Computed values

compound & case & theory & remark & activation barrier from the separately adsorbed reactants [eV] \\
\hline
reaction Ru(dmpd)2* + O* → Ru(dmpd)* + CH3C(CH2)CHC(CH3)CH2O* on Ru(0001) & dmpd: 2,4-dimethylpentadienyl & r2SCAN+rVV10//rev-vdW-DF2 & the same calculation in rev-vdW-DF2 missed its lab check; only an estimate, as no saddle converged & 0.93 \\